Within r2SCAN meta-GGA, Au_C in NbC in Fm-3m is found to have a Bader charge of Au of -0.99 e, a magnetic moment of Au of 0 μB, a relaxation volume of 15.9 Å³, a shortest Au-Nb distance of 2.52 Å and a shortest Au-C distance of 3.18 Å. Within r2SCAN meta-GGA, Au_Ti in Ti2CN in I41/amd (an ordered alloy) is found to have a Bader charge of Au of 0.25 e, a magnetic moment of Au of 0 μB, a relaxation volume of 7.5 Å³, a shortest Au-C distance of 2.04 Å and a shortest Au-N distance of 2.39 Å.